the Σ17 (530)[001] symmetric tilt grain boundary in bcc Fe by r2SCAN (remark: not checked against measurements; r2SCAN probably overstates its magnetism) → work of separation 3.77 J/m²
amorphous HfO2 with 6.7 F/nm², reaction HfBr* + F* + HBr(g) → HfBr2* + HF(g) at a top Hf atom (originally bonded to 5 F and 1 O), 1.19 nm² supercell by ωB97M-V//r2SCAN+rVV10 (remark: not checked against measurements; a state may be metastable; one patch of a glass that a learned potential made; the surface is metastable, as it has a lower form) → reaction energy of the ligand's uptake 0.22 eV
vacant Zr site on the Si/Zr-terminated (211) facet of Zr2Si (structure type CuAl2), ideal bulk truncation, energetically most favorable termination by RPBE (remark: not checked against measurements; its lowest form is Si vacancy plus Si on Zr's site; uses lower magnetic states in which it wasn't relaxed; this ideal face wouldn't be stable in equilibrium) → effective formation energy (against the bulk, stoichiometric crystal at 300 °C) 0.33 eV
β-gallia, point defect Vac_Ga, Ga site, CN = 4 (O), d_avg = 1.84 Å, M = 2 μB (q = -1), 1 μB (q = -2), metastable at q = -2 by HSE06 + one-dimensional multiphonon theory (remark: one charge is never the lowest (negative U); the carrier changes its orbital on the way; from an extrapolated curve; such values missed their lab check badly, and real capture can be far faster) → direct multiphonon capture cross-section at 300 K (electron capture at charge -1) 1.9e-18 cm², direct multiphonon capture cross-section at 150 K (electron capture at charge -1) 3.9e-19 cm², direct multiphonon capture cross-section at 450 K (electron capture at charge -1) 4.8e-18 cm², direct multiphonon capture coefficient at 300 K (electron capture at charge -1) 4.4e-11 cm³/s, activation energy of the capture cross-section near 300 K (electron capture at charge -1) 0.06 eV